DFT results

C12H18Cd2Cl4N6Se2 (space group P-1) by r2SCAN+D3(BJ) (remark: doubtful) -> mean electron effective mass 3.09 electron masses
monoclinic ScOF (space group No. 14), ε_biax = +2% in the (001) plane by PBEsol -> mean electron effective mass 2.51 electron masses
In2NiCu3Au2 (space group No. 38) by MACE-MPA-0 (machine-learned potential) -> volume 16 Å³ per atom
CoYSm (space group No. 71), ε_biax = -0.5% in the (100) plane by MACE-MPA-0 (machine-learned potential) -> volume 25 Å³ per atom